DFT results

Compound; Case; Functional; Remark; Activation energy (E_a) relative to the adsorbed reactant state [eV]
conversion of star-type C4* to CCC* by loss of C* on the (321) face of Mo; star-C4: three bare carbon atoms around a fourth; optB88-vdW//rev-vdW-DF2; the same calculation in rev-vdW-DF2 missed its lab check; 0.29
surface reaction cyclo[C(C)CHCHC(CC)CHCH](ads) → cyclo[C(C)CCHC(CC)CHCH](ads) + H(ads) on Ru(0001); -; optB88-vdW//rev-vdW-DF2; the same calculation in rev-vdW-DF2 missed its lab check; 1.08